Computed values

Compound & Space group & Theory & Result \\
\hline
Rb2PbCl6 & Fm-3m & BLYP & VRH shear modulus G 3.35 GPa; isotropic Young's modulus in the Voigt–Reuss–Hill (VRH) scheme 8.82 GPa; single-crystal elastic constant C11 11.85 GPa; single-crystal elastic constant C12 6.25 GPa; single-crystal elastic constant C44 3.77 GPa \\
intermetallic WRu$_{2}$ & P$\bar{3}$m1 & PET-OMat-S (machine-learned potential) & VRH shear modulus G 67.33 GPa; isotropic Young's modulus in the Voigt–Reuss–Hill (VRH) scheme 186.8 GPa; single-crystal elastic constant C11 421.2 GPa; single-crystal elastic constant C12 257.1 GPa; single-crystal elastic constant C13 163.6 GPa; single-crystal elastic constant C33 467.6 GPa \\
intermetallic Sr$_{2}$Pd$_{2}$Mg & C2/c & MACE-MPA-0 (machine-learned potential) & VRH shear modulus G 19.58 GPa; isotropic Young's modulus in the Voigt–Reuss–Hill (VRH) scheme 50.37 GPa; ν (Hill average) 0.286; polycrystalline longitudinal elastic wave velocity v$_{l}$ 3.553 km s⁻¹; aggregate shear-wave velocity V$_{S}$ 1.944 km s⁻¹; Debye temperature (elastic) 216.7 K \\
Nb2CoCuSn2 & P3m1 & PET-OMat-S (machine-learned potential) & VRH shear modulus G 53.67 GPa; isotropic Young's modulus in the Voigt–Reuss–Hill (VRH) scheme 141.2 GPa; single-crystal elastic constant C11 219.3 GPa; single-crystal elastic constant C12 119.4 GPa; single-crystal elastic constant C13 94.04 GPa; single-crystal elastic constant C33 139.1 GPa \\
BaSrPI & R3m & PET-OMAD-S (machine-learned potential) & VRH shear modulus G 15.68 GPa; isotropic Young's modulus in the Voigt–Reuss–Hill (VRH) scheme 39.42 GPa; single-crystal elastic constant C11 52.02 GPa; single-crystal elastic constant C12 14.50 GPa; single-crystal elastic constant C13 17.84 GPa; single-crystal elastic constant C33 39.64 GPa \\
AlOCl & Pmmn & PBE+D3(BJ) & VRH shear modulus G 34.40 GPa; isotropic Young's modulus in the Voigt–Reuss–Hill (VRH) scheme 83.58 GPa; ν (Hill average) 0.215 \\
gold cadmium zirconium selenide (Au$_{6}$CdZrSe$_{6}$) & R3 & PBEsol & VRH shear modulus G 8.35 GPa; isotropic Young's modulus in the Voigt–Reuss–Hill (VRH) scheme 21.48 GPa; single-crystal elastic constant C11 21.25 GPa; single-crystal elastic constant C12 12.36 GPa; single-crystal elastic constant C13 12.32 GPa \\
zinc-blende SnC & - & PBEsol & VRH shear modulus G 87.80 GPa; isotropic Young's modulus in the Voigt–Reuss–Hill (VRH) scheme 216.2 GPa; single-crystal elastic constant C11 209.2 GPa; single-crystal elastic constant C12 96.73 GPa; single-crystal elastic constant C44 118.3 GPa \\
CdZnSSe & R3m & PET-OMAD-S (machine-learned potential) & VRH shear modulus G 21.91 GPa; isotropic Young's modulus in the Voigt–Reuss–Hill (VRH) scheme 58.70 GPa; single-crystal elastic constant C11 95.19 GPa; single-crystal elastic constant C12 45.20 GPa; single-crystal elastic constant C13 40.22 GPa; single-crystal elastic constant C33 107.9 GPa \\
calcium lithium nickel phosphide (CaLiNiP$_{2}$) & I$\bar{4}$m2 & MACE-MPA-0 (machine-learned potential) & VRH shear modulus G 57.30 GPa; isotropic Young's modulus in the Voigt–Reuss–Hill (VRH) scheme 139.0 GPa; single-crystal elastic constant C11 167.6 GPa; single-crystal elastic constant C12 19.50 GPa; single-crystal elastic constant C13 48.52 GPa; single-crystal elastic constant C33 160.0 GPa \\
GaBAs2 & P-4m2 & PET-OMAD-S (machine-learned potential) & VRH shear modulus G 56.98 GPa; isotropic Young's modulus in the Voigt–Reuss–Hill (VRH) scheme 141.8 GPa; single-crystal elastic constant C11 178.6 GPa; single-crystal elastic constant C12 34.61 GPa; single-crystal elastic constant C13 60.96 GPa; single-crystal elastic constant C33 162.0 GPa \\
L12 Ni$_{3}$Pt & - & MACE-MPA-0 (machine-learned potential) & VRH shear modulus G 92.86 GPa; isotropic Young's modulus in the Voigt–Reuss–Hill (VRH) scheme 243.2 GPa; single-crystal elastic constant C11 292.3 GPa; single-crystal elastic constant C12 172.9 GPa; single-crystal elastic constant C44 124.9 GPa \\